Calculated properties

## Fe$_{3}$PtNi$_{2}$ in C2/m
PET-OMat-S (machine-learned potential) results
bulk elastic modulus: 169 GPa

## Fe (iron) in Fm$\bar{3}$m
r2SCAN results
remark: doubtful
mean density of states in a window of roughly ±0.2 eV centred on E$_{F}$: 1.597 states/eV per atom
average v$_{F}$: 3.784 10⁵ m/s
isotropic shear modulus μ (Hill approximation): 185.5 GPa
Hill-averaged Young's modulus: 465.1 GPa
C11: 456.2 GPa
C12: 243.9 GPa
expt.: Fe (Im-3m): Young's modulus 210 GPa (welded); Fe (cubic): shear modulus 79.52 GPa (298 K)